Computed values

## C₁₂H₄I₄Se₂S₄ in #2, P = 6 GPa
r2SCAN+rVV10 results
atomic volume: 15 Å³ per atom